Simulation summary

Ta3Co2PtSn3 (Imm2) by r²SCAN -> B<sub>0</sub> 178 GPa
LiCa<sub>2</sub>ReH<sub>6</sub> (No. 225) by r²SCAN -> B<sub>0</sub> 73 GPa
YHfSn (No. 62) by r²SCAN -> B<sub>0</sub> 84 GPa
CrTaN<sub>2</sub> (No. 194) by r²SCAN -> B<sub>0</sub> 310 GPa
MgAuGa (No. 189) by r²SCAN -> B<sub>0</sub> 86 GPa
B11 ZrAg (P4/nmm) by r²SCAN -> B<sub>0</sub> 115 GPa
GdVB<sub>4</sub> (No. 191) by r²SCAN -> B<sub>0</sub> 213 GPa
L12 Pt3Pb (Pm-3m) by r²SCAN -> B<sub>0</sub> 192 GPa